Relaxed structures from a DFT study of NiCp(NO) adsorbed on Ni-terminated δ-Ni2Si(100) (axes b < a < c) precovered with 5.7 CH3 per nm²

They can include metastable forms and reference structures, such as a clean host or a free molecule. Learned potentials proposed many of the starting structures, and made any amorphous part.

A slab (C11H23NNi49OSi24), relaxed in rev-vdW-DF2 with the first 32 atoms held:
109
Lattice="10.2355 0 0 -0.551 10.2207 0 0 0 27.5" pbc="T T F"
Ni 0.311 1.679 6
Ni 7.85 4.234 6
Ni 5.154 6.789 6
Ni 2.457 9.344 6
Ni 4.737 0.949 6.646
Ni 2.041 3.504 6.646
Ni 9.58 6.059 6.646
Ni 6.883 8.614 6.646
Si 9.008 0.055 6.872
Si 6.311 2.61 6.872
Si 3.615 5.165 6.872
Si 0.918 7.72 6.872
Si 2.542 1.332 7.232
Si -0.155 3.887 7.232
Si 7.384 6.443 7.232
Si 4.687 8.998 7.232
Ni 8.507 2.226 7.459
Ni 5.81 4.782 7.459
Ni 3.114 7.337 7.459
Ni 0.417 9.892 7.459
Ni 6.777 0.401 8.104
Ni 4.081 2.956 8.104
Ni 1.384 5.511 8.104
Ni 8.923 8.067 8.104
Ni 0.762 2.154 8.508
Ni 8.3 4.709 8.508
Ni 5.604 7.264 8.508
Ni 2.907 9.819 8.508
Ni 9.268 0.329 9.154
Ni 6.571 2.884 9.154
Ni 3.874 5.439 9.154
Ni 1.178 7.994 9.154
Si 4.989 1.215 9.324
Si 7.133 8.87 9.347
Si 2.292 3.783 9.424
Si 9.834 6.327 9.376
Si 8.764 2.48 9.762
Si 6.039 5.034 9.783
Si 3.34 7.572 9.789
Si 0.652 10.149 9.774
Ni 2.79 1.6 9.945
Ni 0.089 4.15 9.986
Ni 7.623 6.688 9.985
Ni 4.917 9.247 9.952
Ni 7.214 0.825 10.519
Ni 9.337 8.51 10.55
Ni 4.466 3.443 10.591
Ni 1.818 5.937 10.653
Ni 0.439 1.774 10.97
Ni 7.913 4.302 10.971
Ni 5.209 6.846 11.001
Ni 2.506 9.427 10.97
Ni 4.724 0.94 11.577
Ni 9.551 6.035 11.647
Ni 6.848 8.587 11.603
Ni 2.023 3.509 11.73
Si 6.304 2.574 11.951
Si 0.86 7.689 12.047
Ni 8.535 2.193 12.133
Si 8.382 10.186 12.106
Ni 5.803 4.767 12.221
Si 3.562 5.134 12.227
Ni 3.108 7.359 12.209
Ni 0.378 9.887 12.208
Si 2.562 1.306 12.341
Si 4.723 9.069 12.329
Si -0.146 3.932 12.383
Si 7.393 6.458 12.418
Ni 6.822 0.507 12.934
Ni 4.189 2.886 12.982
Ni 8.929 8.091 12.951
Ni 1.363 5.623 13.177
H 8.598 2.216 13.921
C 1.883 0.625 14.039
C 9.332 3.079 13.961
C 4.122 8.43 14.031
H 6.008 4.821 14.118
C 6.713 5.698 14.084
H 3.369 7.604 14.06
H 0.54 10.042 14.079
H -0.054 2.665 14.511
Ni 2.981 4.28 14.47
H 2.732 0.222 14.606
H 1.46 1.483 14.578
H 8.802 3.823 14.566
H 7.6 5.371 14.643
H 6.212 6.502 14.638
H 5.005 8.052 14.565
H 3.687 9.271 14.587
N 3.985 2.818 14.743
C 6.934 0.711 14.872
C 8.664 8.213 14.879
H 1.347 7.519 14.968
H 6.734 1.757 15.149
H 9.837 5.506 15.065
H 7.601 8.348 15.122
H 7.927 0.414 15.237
C 0.673 5.396 15.195
C 1.606 6.478 15.153
H 6.166 0.074 15.336
H 9.224 9.076 15.275
H 9.033 7.298 15.367
O 4.175 2.094 15.682
C 2.812 6.038 15.82
C 1.307 4.311 15.915
H 3.691 6.649 16.006
H 0.828 3.38 16.207
C 2.576 4.75 16.384
H 3.236 4.212 17.061

A slab (C11H23NNi49OSi24), relaxed in rev-vdW-DF2 with the first 32 atoms held:
109
Lattice="10.2355 0 0 -0.551 10.2207 0 0 0 27.5" pbc="T T F"
Ni 0.311 1.679 6
Ni 7.85 4.234 6
Ni 5.154 6.789 6
Ni 2.457 9.344 6
Ni 4.737 0.949 6.646
Ni 2.041 3.504 6.646
Ni 9.58 6.059 6.646
Ni 6.883 8.614 6.646
Si 9.008 0.055 6.872
Si 6.311 2.61 6.872
Si 3.615 5.165 6.872
Si 0.918 7.72 6.872
Si 2.542 1.332 7.232
Si -0.155 3.887 7.232
Si 7.384 6.443 7.232
Si 4.687 8.998 7.232
Ni 8.507 2.226 7.459
Ni 5.81 4.782 7.459
Ni 3.114 7.337 7.459
Ni 0.417 9.892 7.459
Ni 6.777 0.401 8.104
Ni 4.081 2.956 8.104
Ni 1.384 5.511 8.104
Ni 8.923 8.067 8.104
Ni 0.762 2.154 8.508
Ni 8.3 4.709 8.508
Ni 5.604 7.264 8.508
Ni 2.907 9.819 8.508
Ni 9.268 0.329 9.154
Ni 6.571 2.884 9.154
Ni 3.874 5.439 9.154
Ni 1.178 7.994 9.154
Si 4.992 1.213 9.316
Si 2.294 3.773 9.407
Si 9.826 6.329 9.363
Si 7.133 8.872 9.359
Si 8.759 2.468 9.776
Si 6.047 5.045 9.781
Si 3.348 7.58 9.757
Si 0.659 10.155 9.774
Ni 2.801 1.598 9.954
Ni 0.081 4.141 9.959
Ni 7.622 6.696 9.998
Ni 4.922 9.252 9.954
Ni 7.22 0.824 10.542
Ni 9.332 8.527 10.549
Ni 4.485 3.442 10.574
Ni 1.777 5.901 10.59
Ni 0.447 1.79 10.972
Ni 7.933 4.299 10.968
Ni 5.221 6.857 11.033
Ni 2.513 9.44 10.997
Ni 4.775 0.919 11.569
Ni 9.56 6.056 11.631
Ni 6.825 8.62 11.623
Ni 2.058 3.514 11.713
Si 6.328 2.564 11.968
Si 0.865 7.721 12.01
Ni 3.095 7.343 12.069
Si 8.374 10.191 12.147
Ni 8.563 2.21 12.171
Ni 5.838 4.758 12.207
Si 3.605 5.148 12.166
Ni 0.369 9.914 12.212
Si 2.598 1.304 12.344
Si -0.097 3.973 12.346
Si 7.4 6.48 12.424
Si 4.668 9.019 12.393
Ni 8.934 8.101 12.949
Ni 6.869 0.539 13.024
Ni 4.22 2.877 12.956
Ni 1.429 5.674 13.119
C 1.92 0.637 14.047
H 8.663 2.375 13.957
C 9.422 3.204 13.963
H 6.015 4.843 14.115
C 6.697 5.736 14.086
H 0.548 10.085 14.085
C 4.388 8.961 14.31
Ni 3.054 4.331 14.407
H 0.037 2.792 14.516
H 8.926 3.99 14.545
H 3.441 8.441 14.499
H 2.762 0.194 14.594
H 1.531 1.504 14.599
H 6.154 6.544 14.594
N 4.051 2.862 14.716
H 7.572 5.445 14.684
H 4.317 9.969 14.742
H 1.511 7.641 14.82
H 5.206 8.417 14.805
C 7.345 0.868 14.895
C 8.668 8.226 14.877
C 1.759 6.598 15.014
H 8.414 0.805 15.136
H -0.271 5.668 15.052
H 7.615 8.412 15.128
H 6.943 1.841 15.216
C 0.802 5.543 15.153
H 9.273 9.055 15.281
H 6.828 0.066 15.442
H 8.989 7.29 15.357
C 2.986 6.153 15.648
O 4.284 2.182 15.68
H 3.889 6.746 15.756
C 1.436 4.481 15.903
H 0.943 3.579 16.257
C 2.736 4.909 16.298
H 3.408 4.39 16.978

A slab (C11H23NNi49OSi24), relaxed in rev-vdW-DF2 with the first 32 atoms held:
109
Lattice="10.2355 0 0 -0.551 10.2207 0 0 0 27.5" pbc="T T F"
Ni 0.311 1.679 6
Ni 7.85 4.234 6
Ni 5.154 6.789 6
Ni 2.457 9.344 6
Ni 4.737 0.949 6.646
Ni 2.041 3.504 6.646
Ni 9.58 6.059 6.646
Ni 6.883 8.614 6.646
Si 9.008 0.055 6.872
Si 6.311 2.61 6.872
Si 3.615 5.165 6.872
Si 0.918 7.72 6.872
Si 2.542 1.332 7.232
Si -0.155 3.887 7.232
Si 7.384 6.443 7.232
Si 4.687 8.998 7.232
Ni 8.507 2.226 7.459
Ni 5.81 4.782 7.459
Ni 3.114 7.337 7.459
Ni 0.417 9.892 7.459
Ni 6.777 0.401 8.104
Ni 4.081 2.956 8.104
Ni 1.384 5.511 8.104
Ni 8.923 8.067 8.104
Ni 0.762 2.154 8.508
Ni 8.3 4.709 8.508
Ni 5.604 7.264 8.508
Ni 2.907 9.819 8.508
Ni 9.268 0.329 9.154
Ni 6.571 2.884 9.154
Ni 3.874 5.439 9.154
Ni 1.178 7.994 9.154
Si 4.989 1.214 9.323
Si 2.282 3.767 9.347
Si 9.833 6.327 9.377
Si 7.148 8.881 9.423
Si 8.747 2.468 9.783
Si 6.049 5.053 9.762
Si 3.357 7.585 9.774
Si 0.639 10.131 9.79
Ni 4.941 9.261 9.944
Ni 2.778 1.574 9.953
Ni 0.077 4.139 9.986
Ni 7.633 6.701 9.986
Ni 4.48 3.416 10.519
Ni 1.804 5.949 10.55
Ni 7.242 0.812 10.59
Ni 9.324 8.523 10.654
Ni 0.365 1.737 11.002
Ni 7.914 4.301 10.971
Ni 5.242 6.923 10.969
Ni 2.537 9.397 10.969
Ni 4.728 0.935 11.576
Ni 2.014 3.468 11.603
Ni 9.556 6.03 11.647
Ni 6.889 8.598 11.73
Si 6.275 2.602 11.951
Si 0.889 7.66 12.049
Ni 5.774 4.81 12.133
Si 3.527 5.085 12.108
Si 8.98 0.001 12.228
Ni 8.492 2.219 12.221
Ni 3.111 7.297 12.208
Ni 0.441 9.887 12.209
Si 2.61 1.373 12.329
Si 4.659 9.017 12.339
Si -0.14 3.898 12.418
Si 7.428 6.455 12.382
Ni 4.184 3.007 12.934
Ni 6.699 0.507 12.98
Ni 1.407 5.519 12.951
Ni 9.034 8.053 13.178
H 5.787 4.88 13.919
C 2.007 0.735 14.031
C 6.614 5.654 13.96
C 4.014 8.302 14.038
H 8.534 2.426 14.119
C 9.372 3.178 14.084
H 3.26 7.464 14.08
H 0.681 10.15 14.06
H 6.159 6.483 14.509
Ni 7.604 9.596 14.468
H 2.875 0.353 14.586
H 1.575 1.592 14.566
H -0.034 2.722 14.639
H 8.997 4.046 14.642
H 7.383 5.161 14.565
H 4.895 7.932 14.579
H 3.562 9.128 14.602
N 6.64 0.297 14.742
C 4.383 3.128 14.873
C 1.541 5.263 14.88
H 0.69 8.135 14.972
H 5.441 2.996 15.147
H 1.729 4.208 15.124
H 9.005 6.289 15.071
H 4.023 4.099 15.243
C 8.84 7.354 15.198
C -0.364 8.341 15.156
H 3.798 2.319 15.336
H 2.374 5.866 15.277
H 0.607 5.585 15.366
O 5.906 0.444 15.681
C 9.37 9.524 15.821
C 7.722 7.932 15.916
H 0.25 0.213 16.005
H 6.816 7.407 16.208
C 8.095 9.224 16.383
H 7.522 9.856 17.057

A slab (C11H23NNi49OSi24), relaxed in rev-vdW-DF2 with the first 32 atoms held:
109
Lattice="10.2355 0 0 -0.551 10.2207 0 0 0 27.5" pbc="T T F"
Ni 0.311 1.679 6
Ni 7.85 4.234 6
Ni 5.154 6.789 6
Ni 2.457 9.344 6
Ni 4.737 0.949 6.646
Ni 2.041 3.504 6.646
Ni 9.58 6.059 6.646
Ni 6.883 8.614 6.646
Si 9.008 0.055 6.872
Si 6.311 2.61 6.872
Si 3.615 5.165 6.872
Si 0.918 7.72 6.872
Si 2.542 1.332 7.232
Si -0.155 3.887 7.232
Si 7.384 6.443 7.232
Si 4.687 8.998 7.232
Ni 8.507 2.226 7.459
Ni 5.81 4.782 7.459
Ni 3.114 7.337 7.459
Ni 0.417 9.892 7.459
Ni 6.777 0.401 8.104
Ni 4.081 2.956 8.104
Ni 1.384 5.511 8.104
Ni 8.923 8.067 8.104
Ni 0.762 2.154 8.508
Ni 8.3 4.709 8.508
Ni 5.604 7.264 8.508
Ni 2.907 9.819 8.508
Ni 9.268 0.329 9.154
Ni 6.571 2.884 9.154
Ni 3.874 5.439 9.154
Ni 1.178 7.994 9.154
Si 4.986 1.213 9.344
Si 9.845 6.321 9.338
Si 2.285 3.765 9.354
Si 7.138 8.901 9.403
Si 6.05 5.045 9.74
Si 8.748 2.473 9.782
Si 3.363 7.586 9.776
Si 0.636 10.13 9.78
Ni 7.633 6.71 9.878
Ni 2.78 1.583 9.97
Ni 0.076 4.132 9.987
Ni 4.933 9.25 9.979
Ni 1.828 5.94 10.544
Ni 7.226 0.837 10.581
Ni 4.516 3.464 10.571
Ni 9.294 8.502 10.631
Ni 0.388 1.743 11
Ni 7.837 4.297 10.998
Ni 5.226 6.79 11.015
Ni 2.537 9.415 10.96
Ni 4.692 0.983 11.599
Ni 2.039 3.491 11.616
Ni 9.553 5.991 11.579
Ni 6.812 8.61 11.691
Si 6.271 2.655 11.986
Si 0.851 7.624 12.016
Si 3.588 5.123 12.143
Ni 8.506 2.209 12.197
Si 7.382 6.441 12.157
Ni 3.089 7.329 12.199
Ni 0.401 9.841 12.168
Si 8.389 10.189 12.2
Si 4.613 9.071 12.342
Si 2.554 1.37 12.379
Si -0.109 3.886 12.397
Ni 5.814 4.804 12.502
Ni 1.414 5.545 12.944
Ni 6.676 0.559 12.967
Ni 4.086 2.989 12.992
Ni 8.921 7.956 13.099
C 1.854 0.527 13.975
C 9.377 3.181 14.049
C 4.044 8.282 14.03
H 0.672 9.817 13.956
H 8.602 2.363 14.081
H 3.232 7.502 14.074
Ni 7.496 9.48 14.389
H 1.263 1.263 14.531
C 6.125 4.684 14.455
H 4.937 7.817 14.468
H 2.739 0.237 14.558
H -0.011 2.801 14.636
H 8.912 4.025 14.573
N 6.652 0.338 14.725
H 7.116 5.102 14.656
H 3.682 9.099 14.67
C 3.651 2.822 14.878
H 6.085 3.669 14.864
H 5.354 5.304 14.937
C 1.476 5.413 14.888
H 8.826 6.065 14.857
C 8.649 7.124 15.017
H 0.507 7.924 14.959
H 2.606 2.61 15.117
C 9.68 8.115 15.095
H 1.655 4.371 15.174
H 4.295 2.014 15.259
H 3.929 3.782 15.331
H 0.528 5.743 15.334
H 2.295 6.029 15.294
O 5.992 0.593 15.697
C 7.489 7.659 15.702
C 9.142 9.249 15.808
H 6.564 7.113 15.875
H -0.53 10.134 16.095
C 7.835 8.909 16.281
H 7.227 9.492 16.97

A slab (C11H23NNi49OSi24), relaxed in rev-vdW-DF2 with the first 32 atoms held:
109
Lattice="10.2355 0 0 -0.551 10.2207 0 0 0 27.5" pbc="T T F"
Ni 0.311 1.679 6
Ni 7.85 4.234 6
Ni 5.154 6.789 6
Ni 2.457 9.344 6
Ni 4.737 0.949 6.646
Ni 2.041 3.504 6.646
Ni 9.58 6.059 6.646
Ni 6.883 8.614 6.646
Si 9.008 0.055 6.872
Si 6.311 2.61 6.872
Si 3.615 5.165 6.872
Si 0.918 7.72 6.872
Si 2.542 1.332 7.232
Si -0.155 3.887 7.232
Si 7.384 6.443 7.232
Si 4.687 8.998 7.232
Ni 8.507 2.226 7.459
Ni 5.81 4.782 7.459
Ni 3.114 7.337 7.459
Ni 0.417 9.892 7.459
Ni 6.777 0.401 8.104
Ni 4.081 2.956 8.104
Ni 1.384 5.511 8.104
Ni 8.923 8.067 8.104
Ni 0.762 2.154 8.508
Ni 8.3 4.709 8.508
Ni 5.604 7.264 8.508
Ni 2.907 9.819 8.508
Ni 9.268 0.329 9.154
Ni 6.571 2.884 9.154
Ni 3.874 5.439 9.154
Ni 1.178 7.994 9.154
Si 4.989 1.214 9.32
Si 2.288 3.765 9.314
Si 9.822 6.315 9.321
Si 7.13 8.875 9.314
Si 8.751 2.476 9.792
Si 6.046 5.039 9.792
Si 3.358 7.611 9.757
Si 0.678 10.15 9.758
Ni 2.79 1.597 9.951
Ni 0.077 4.134 9.958
Ni 7.618 6.687 9.958
Ni 4.938 9.259 9.952
Ni 1.816 5.963 10.514
Ni 9.35 8.521 10.514
Ni 7.196 0.87 10.555
Ni 4.527 3.4 10.554
Ni 0.382 1.677 11.039
Ni 7.925 4.313 10.987
Ni 5.147 6.86 11.04
Ni 2.467 9.354 11.101
Ni 4.704 0.914 11.542
Ni 1.996 3.513 11.559
Ni 9.582 6.061 11.594
Ni 6.894 8.572 11.559
Si 8.965 0.027 11.976
Si 3.588 5.121 11.977
Si 0.901 7.702 11.963
Si 6.244 2.54 12.081
Ni 8.483 2.225 12.238
Ni 5.809 4.758 12.237
Si 2.491 1.324 12.321
Si 4.683 8.95 12.326
Si -0.134 3.951 12.377
Si 7.447 6.469 12.374
Ni 3.094 7.297 12.42
Ni 0.377 9.87 12.417
Ni 6.775 0.372 12.882
Ni 4.049 2.951 12.879
Ni 1.46 5.593 12.927
Ni 9.001 8.146 12.925
H 8.694 2.367 14.078
C 9.479 3.191 14.061
H 5.947 4.973 14.073
C 6.721 5.807 14.056
C 2.919 1.751 14.223
C 5.093 9.403 14.23
C 2.591 6.657 14.325
C -0.236 9.334 14.323
H 6.377 0.006 14.566
H 3.707 2.522 14.559
H 0.112 2.754 14.573
H 6.232 6.647 14.567
H 10.145 0.045 14.744
H 3.254 0.814 14.685
H 1.99 2.086 14.701
H 9.051 4.001 14.666
H 7.553 5.426 14.664
H 1.816 5.89 14.687
H 3.545 6.308 14.746
H 5.473 8.49 14.706
H 9.28 8.515 14.686
H 4.14 9.69 14.694
H 2.289 7.597 14.81
H 0.72 9.088 14.807
H 6.4 2.654 15.062
C 6.356 2.794 16.142
H 4.644 4.228 16.391
C 5.424 3.62 16.844
H 7.987 1.442 16.892
C 7.189 2.149 17.108
N 4.143 0.382 17.438
Ni 5.181 1.613 17.417
O 2.836 9.706 17.405
C 5.681 3.485 18.242
C 6.771 2.576 18.406
H 5.129 3.972 19.042
H 7.193 2.251 19.352

A slab (C11H23NNi49OSi24), relaxed in rev-vdW-DF2 with the first 32 atoms held:
109
Lattice="10.2355 0 0 -0.551 10.2207 0 0 0 30" pbc="T T F"
Ni 0.311 1.679 6
Ni 7.85 4.234 6
Ni 5.154 6.789 6
Ni 2.457 9.344 6
Ni 4.737 0.949 6.646
Ni 2.041 3.504 6.646
Ni 9.58 6.059 6.646
Ni 6.883 8.614 6.646
Si 9.008 0.055 6.872
Si 6.311 2.61 6.872
Si 3.615 5.165 6.872
Si 0.918 7.72 6.872
Si 2.542 1.332 7.232
Si -0.155 3.887 7.232
Si 7.384 6.443 7.232
Si 4.687 8.998 7.232
Ni 8.507 2.226 7.459
Ni 5.81 4.782 7.459
Ni 3.114 7.337 7.459
Ni 0.417 9.892 7.459
Ni 6.777 0.401 8.104
Ni 4.081 2.956 8.104
Ni 1.384 5.511 8.104
Ni 8.923 8.067 8.104
Ni 0.762 2.154 8.508
Ni 8.3 4.709 8.508
Ni 5.604 7.264 8.508
Ni 2.907 9.819 8.508
Ni 9.268 0.329 9.154
Ni 6.571 2.884 9.154
Ni 3.874 5.439 9.154
Ni 1.178 7.994 9.154
Si 4.985 1.21 9.316
Si 2.284 3.76 9.322
Si 9.827 6.321 9.316
Si 7.135 8.88 9.322
Si 8.743 2.484 9.792
Si 6.055 5.057 9.758
Si 3.376 7.596 9.756
Si 0.661 10.141 9.792
Ni 2.774 1.578 9.96
Ni 0.079 4.133 9.959
Ni 7.635 6.704 9.954
Ni 4.936 9.262 9.954
Ni 4.514 3.408 10.514
Ni 1.812 5.969 10.515
Ni 7.224 0.843 10.557
Ni 9.341 8.537 10.557
Ni 0.387 1.76 10.984
Ni 7.846 4.306 11.042
Ni 2.53 9.34 11.04
Ni 5.164 6.802 11.102
Ni 6.851 8.579 11.547
Ni 4.696 0.957 11.563
Ni 2.043 3.506 11.594
Ni 9.592 6.018 11.563
Si 6.287 2.567 11.977
Si 3.597 5.149 11.961
Si 0.878 7.693 11.975
Si 8.39 10.204 12.092
Ni 8.509 2.202 12.234
Ni 0.394 9.892 12.234
Si 7.383 6.396 12.331
Si 4.642 8.992 12.33
Si 2.565 1.395 12.377
Si -0.092 3.912 12.377
Ni 5.791 4.744 12.418
Ni 3.075 7.317 12.426
Ni 6.751 0.398 12.885
Ni 4.157 3.04 12.925
Ni 1.464 5.592 12.929
Ni 8.922 8.038 12.884
C 1.927 0.634 14.055
H 8.671 2.384 14.082
C 9.422 3.238 14.061
H 0.566 10.056 14.077
C 7.801 6.852 14.241
C 5.075 9.429 14.24
C 5.284 4.108 14.323
C 2.465 6.778 14.329
H 2.782 0.175 14.57
H 8.918 4.071 14.571
H 8.526 7.683 14.573
H 5.864 10.202 14.571
H 1.519 1.457 14.659
H 0.034 2.881 14.663
H 4.51 3.338 14.682
H 8.195 5.94 14.708
H 1.735 5.965 14.688
H 6.845 7.123 14.708
H 5.405 8.49 14.702
H 4.143 9.766 14.71
H 6.236 3.762 14.751
H 4.973 5.049 14.801
H 3.417 6.52 14.815
H 2.066 7.711 14.751
O 0.111 8.734 16.624
N 0.512 8.156 17.561
Ni 1.086 7.366 18.842
H 3.574 5.97 18.957
H 1.29 4.531 19.118
C 1.493 5.465 19.635
C 2.7 6.224 19.551
C 2.541 7.395 20.355
C 0.588 6.166 20.49
H 3.275 8.186 20.483
H 9.813 5.856 20.741
C 1.236 7.359 20.935
H 0.804 8.116 21.583

A slab (C11H23NNi49OSi24), relaxed in rev-vdW-DF2 with the first 32 atoms held:
109
Lattice="10.2355 0 0 -0.551 10.2207 0 0 0 30" pbc="T T F"
Ni 0.311 1.679 6
Ni 7.85 4.234 6
Ni 5.154 6.789 6
Ni 2.457 9.344 6
Ni 4.737 0.949 6.646
Ni 2.041 3.504 6.646
Ni 9.58 6.059 6.646
Ni 6.883 8.614 6.646
Si 9.008 0.055 6.872
Si 6.311 2.61 6.872
Si 3.615 5.165 6.872
Si 0.918 7.72 6.872
Si 2.542 1.332 7.232
Si -0.155 3.887 7.232
Si 7.384 6.443 7.232
Si 4.687 8.998 7.232
Ni 8.507 2.226 7.459
Ni 5.81 4.782 7.459
Ni 3.114 7.337 7.459
Ni 0.417 9.892 7.459
Ni 6.777 0.401 8.104
Ni 4.081 2.956 8.104
Ni 1.384 5.511 8.104
Ni 8.923 8.067 8.104
Ni 0.762 2.154 8.508
Ni 8.3 4.709 8.508
Ni 5.604 7.264 8.508
Ni 2.907 9.819 8.508
Ni 9.268 0.329 9.154
Ni 6.571 2.884 9.154
Ni 3.874 5.439 9.154
Ni 1.178 7.994 9.154
Si 4.989 1.215 9.322
Si 2.288 3.765 9.316
Si 9.822 6.315 9.321
Si 7.13 8.876 9.316
Si 8.751 2.476 9.792
Si 6.046 5.039 9.792
Si 3.358 7.612 9.757
Si 0.678 10.151 9.758
Ni 2.79 1.597 9.954
Ni 0.077 4.134 9.959
Ni 7.617 6.688 9.959
Ni 4.938 9.26 9.954
Ni 1.817 5.963 10.514
Ni 9.35 8.523 10.514
Ni 7.195 0.871 10.556
Ni 4.527 3.398 10.556
Ni 0.383 1.677 11.04
Ni 7.925 4.313 10.985
Ni 5.147 6.861 11.041
Ni 2.468 9.355 11.102
Ni 4.704 0.915 11.546
Ni 1.998 3.512 11.562
Ni 9.58 6.06 11.594
Ni 6.893 8.572 11.562
Si 8.966 0.027 11.975
Si 3.589 5.122 11.976
Si 0.9 7.701 11.96
Si 6.244 2.539 12.093
Ni 8.482 2.225 12.235
Ni 5.811 4.757 12.234
Si 2.495 1.327 12.33
Si 4.683 8.951 12.329
Si -0.133 3.949 12.377
Si 7.444 6.467 12.377
Ni 3.094 7.297 12.421
Ni 0.378 9.871 12.418
Ni 6.775 0.373 12.884
Ni 4.053 2.954 12.885
Ni 1.458 5.593 12.925
Ni 9.001 8.146 12.925
H 8.657 2.392 14.08
C 9.467 3.191 14.059
H 5.974 4.939 14.084
C 6.723 5.794 14.062
C 2.925 1.764 14.236
C 5.096 9.407 14.238
C 2.585 6.657 14.324
C -0.231 9.333 14.321
H 6.376 0.015 14.569
H 3.711 2.54 14.569
H 0.089 2.736 14.573
H 6.219 6.626 14.57
H 10.156 0.043 14.749
H 3.257 0.827 14.702
H 1.995 2.101 14.709
H 9.06 4.016 14.661
H 7.572 5.438 14.663
H 1.808 5.891 14.684
H 5.483 8.494 14.707
H 9.281 8.516 14.681
H 4.14 9.685 14.702
H 3.535 6.305 14.751
H 2.28 7.598 14.804
H 0.726 9.077 14.801
O 1.01 2.634 17.314
N 0.497 3.215 18.192
H 7.745 5.711 19.273
Ni -0.196 4.006 19.412
H -0.103 6.824 19.884
C 8.48 5.306 19.964
C 9.74 5.895 20.287
H 7.533 3.385 20.637
C 8.368 4.078 20.684
C 0.173 5.03 21.207
C 9.56 3.907 21.453
H 1.161 5.188 21.629
H 9.789 3.061 22.095

A slab (C6H18Ni48Si24), relaxed in rev-vdW-DF2 with the first 32 atoms held:
96
Lattice="10.2355 0 0 -0.551 10.2207 0 0 0 27.5" pbc="T T F"
Ni 0.311 1.679 6
Ni 7.85 4.234 6
Ni 5.154 6.789 6
Ni 2.457 9.344 6
Ni 4.737 0.949 6.646
Ni 2.041 3.504 6.646
Ni 9.58 6.059 6.646
Ni 6.883 8.614 6.646
Si 9.008 0.055 6.872
Si 6.311 2.61 6.872
Si 3.615 5.165 6.872
Si 0.918 7.72 6.872
Si 2.542 1.332 7.232
Si -0.155 3.887 7.232
Si 7.384 6.443 7.232
Si 4.687 8.998 7.232
Ni 8.507 2.226 7.459
Ni 5.81 4.782 7.459
Ni 3.114 7.337 7.459
Ni 0.417 9.892 7.459
Ni 6.777 0.401 8.104
Ni 4.081 2.956 8.104
Ni 1.384 5.511 8.104
Ni 8.923 8.067 8.104
Ni 0.762 2.154 8.508
Ni 8.3 4.709 8.508
Ni 5.604 7.264 8.508
Ni 2.907 9.819 8.508
Ni 9.268 0.329 9.154
Ni 6.571 2.884 9.154
Ni 3.874 5.439 9.154
Ni 1.178 7.994 9.154
Si 7.135 8.889 9.35
Si 4.989 1.215 9.363
Si 2.293 3.771 9.383
Si 9.846 6.322 9.362
Si 8.749 2.477 9.791
Si 6.047 5.033 9.757
Si 3.342 7.585 9.791
Si 0.651 10.139 9.791
Ni 7.628 6.696 9.897
Ni 2.788 1.588 9.974
Ni 0.081 4.129 9.998
Ni 4.92 9.243 9.964
Ni 7.213 0.861 10.533
Ni 9.347 8.521 10.536
Ni 4.537 3.439 10.595
Ni 1.811 5.952 10.564
Ni 0.383 1.732 10.993
Ni 7.821 4.267 11.011
Ni 5.183 6.776 10.993
Ni 2.506 9.416 10.987
Ni 4.691 0.935 11.617
Ni 2.048 3.45 11.643
Ni 9.548 5.958 11.598
Ni 6.804 8.554 11.588
Si 6.267 2.586 12.112
Si 3.58 5.102 12.134
Si 0.817 7.611 12.139
Si 8.365 10.158 12.141
Ni 8.502 2.18 12.238
Si 7.364 6.407 12.21
Ni 3.078 7.326 12.223
Ni 0.361 9.826 12.24
Si 2.526 1.312 12.406
Si -0.105 3.856 12.414
Si 4.666 9.016 12.358
Ni 5.793 4.792 12.482
Ni 6.774 0.411 12.843
Ni 8.859 7.989 12.863
Ni 4.127 2.904 13.002
Ni 1.417 5.506 12.962
C 1.781 0.573 14.05
C 4.056 8.266 14.05
H 8.564 2.378 14.106
C 9.331 3.209 14.064
H 3.244 7.48 14.095
H 0.41 10.013 14.079
C 6.025 5.199 14.425
H 8.842 4.084 14.513
H 4.932 7.812 14.531
H 2.606 0.133 14.62
H 1.363 1.427 14.598
H 6.528 6.155 14.645
H -0.081 2.863 14.704
H 3.671 9.101 14.652
H 6.628 4.382 14.844
C 4.209 2.427 14.885
H 5.033 5.205 14.895
C 1.388 5.38 14.909
H 4.319 1.355 15.092
H 1.663 4.362 15.222
H 3.268 2.795 15.328
H 5.062 2.969 15.316
H 0.383 5.626 15.28
H 2.116 6.093 15.329
